Simulation summary

MnFeCoNi2 (space group Pm), 1 + 1 superlattice / GGA-PBE / total magnetic moment per atom 1.73 μB/atom
PdCo2Pt intermetallic (space group No. 12) / GGA-PBEsol / total magnetic moment per atom 1.06 μB/atom
VTeSe, sheet / GGA-PBE / total magnetic moment per atom 0.32 μB/atom
NiClBr, sheet / HSE / total magnetic moment per atom 0.67 μB/atom